First-principles data

- ZrTa₂WC₄ in C2/m, no. 12: LDA (remark: doubtful: it includes the strain energy of another functional's geometry) heat of formation -0.58 eV atom⁻¹
- Pd4SnSb in P4mm: PBEsol heat of formation -0.46 eV atom⁻¹
- CsRbCd2SbP in P-3m1: SOGGA heat of formation -0.26 eV atom⁻¹
- Ti2Ag3 in Cmcm: PBEsol heat of formation 0.02 eV atom⁻¹
- Cd₂HgS₂Te in Cm, no. 8: PBEsol heat of formation -0.41 eV atom⁻¹
- Ga4AlBAs4Sb2 in Cm: PBEsol heat of formation -0.14 eV atom⁻¹
- Ta₅W₃N₆ in C2/m, no. 12: PBEsol heat of formation -0.79 eV atom⁻¹
- Ba₂CaNbO₆ in C2/m, no. 12: SevenNet-0 (machine-learned potential) heat of formation -2.73 eV atom⁻¹
- FePbTeO₆ in P312, no. 149: r2SCAN heat of formation -1.33 eV atom⁻¹
- TiFe₂AlO₆ in P4/mmm, no. 123: r2SCAN heat of formation -1.29 eV atom⁻¹
- La₃RuGa₂Zn₃ in P6̄2m, no. 189: r2SCAN+SOC heat of formation -0.45 eV atom⁻¹
- Nb₂PtCo₃ in R3̄m, no. 166: MACE-MPA-0 (machine-learned potential) heat of formation -0.22 eV atom⁻¹
- CuIn3 in Pm-3m: PBEsol heat of formation 0.17 eV atom⁻¹
- LaPd₆Bi in P4/mmm, no. 123: OFR2 heat of formation -0.49 eV atom⁻¹
- Sc4PtPd2Zn in R-3m: r2SCAN+rVV10 heat of formation -0.91 eV atom⁻¹
- ordered RhAsTe₀.₇₅Se₀.₂₅ in R3, no. 146: LAK (remark: doubtful: it includes the strain energy of another functional's geometry) heat of formation -0.46 eV atom⁻¹
- RaZn₂P₂ in P3̄m1, no. 164: PET-MAD-S 1.6 (machine-learned potential) heat of formation -0.67 eV atom⁻¹
- TiRu7 in Fm-3m: PBEsol heat of formation -0.06 eV atom⁻¹
- ordered Hf₀.₅Ti₀.₅Sn₂Al₃ in I4̄2m, no. 121: HSE06 heat of formation -0.15 eV atom⁻¹
- AsNi₂GaO₆ in R3, no. 146: HSE06 heat of formation -1.50 eV atom⁻¹
- Sn₃N₄ in Pnma, no. 62: HSE06 heat of formation 0.42 eV atom⁻¹
- Ti₂SiC in P6₃/mmc, no. 194: RPA@r2SCAN heat of formation -0.80 eV atom⁻¹
- ordered AgSn₀.₅Ge₀.₅Te₂ in Fmm2, no. 42: HSE06 (remark: doubtful: it includes the strain energy of another functional's geometry) heat of formation -0.13 eV atom⁻¹
- HfSnS₄ in P2/m, no. 10: r2SCAN+rVV10 heat of formation -1.18 eV atom⁻¹